DFT results

crystal; symmetry; method; result
WPBr; R3m; PET-OMAD-S+D3(BJ) (machine-learned potential); "elastic stiffness coefficient c44 24.35 GPa; ν (Hill average) 0.250"
Al₃AsSb₂; P3m1, no. 156; MACE-MPA-0 (machine-learned potential); elastic stiffness coefficient c44 23.37 GPa